Formula & Space group & Case & Method & Remark & Result \\
\hline
gaseous Y(iPr-fmd)2⁻ & - & singlet, anion of: bis(N,N'-diisopropylformamidinato)yttrium & ωB97X-D3(BJ) & a ground state's spin is unsure; more diffuse functions might bind the anion more; the ion is at best metastable & Y(center)–N(ligand) distance 2.385 Å; smallest nitrogen–yttrium–nitrogen angle 57 °; maximum N–Y–N valence angle 142 ° \\
Ta & Im-3m, #229 & Ti_Ta & r2SCAN + defect scattering theory & spin-orbit coupling would change it & Δρ0/c in the dilute limit 0.638 μΩ cm per at.% \\
rearranged form of amorphous Al2O3 with OH, after adsorbing 5.4 HCl per nm² & - & removal of one surface atom as AlCl3(g), 1.11 nm² cell & RPBE//r2SCAN+rVV10 & not checked against measurements; a rebuilt layer, which a real surface needn't reach; an upper bound; one patch of a glass that a learned potential made & removal energy at the easiest site found, with any ligands taken from the surface 1.36 eV \\
gaseous Al(OEt)⁺ & - & doublet, cation of: ethoxoaluminium & ωB97X-D3(BJ) & - & zero-point energy 1.935 eV \\
gaseous SiCl4(NH2Me) & - & - & PBE0-D3(BJ) & - & shortest Si-Cl distance, centre to ligand 2.087 Å; largest Si-Cl separation between central Si and a ligand Cl 2.103 Å; interatomic distance between the central silicon atom and the nitrogen atom of the ligand 2.067 Å; intrinsic atomic orbital charge on the central Si 1.12 e; central-atom Si charge from Bader charge analysis 2.95 e \\
hydroxylated monoclinic HfO2(-111) with terminal and bridging OH coverages of 2.3 and 2.3 per nm², in which 3.1 OH per nm² have been replaced by Br & - & reaction OH(surface) + 1/2 Br2(g) → Br(surface) + 1/2 O2(g) + 1/2 H2(g), 1.31 nm² cell & RPBE//r2SCAN+rVV10 & not checked against measurements & coverage-averaged reaction energy, 0 → this coverage 1.61 eV \\
zinc-blende AlAs & - & F_As, neutral, F relaxed off the site, like an interstitial beside a vacancy, 1e20 defects/cm³ & HSE06 (partly with r2SCAN force constants) + T-matrix and Boltzmann transport & the same calculation in r2SCAN missed its lab check & lattice thermal conductivity (LTC) at T = 200 K 40.5 W/mK; lattice thermal conductivity (LTC) at T = 400 K 25.0 W/mK; lattice thermal conductivity (LTC) at T = 600 K 18.8 W/mK \\
bare wurtzite ZnO(10-10) & - & ordered monolayer of the thiol C4H10S (R-SH → RS* + H*, R = butyl, H* on a surface anion), 3.98 molecules per nm², 2 per cell & rev-vdW-DF2 & not checked against measurements & energy of reaction per attached molecule starting from the unfunctionalised substrate and the gas (negative if downhill) -2.10 eV; reaction energy per unit area relative to the uncoated surface and gas-phase molecules (negative = favorable) -8.4 eV/nm² \\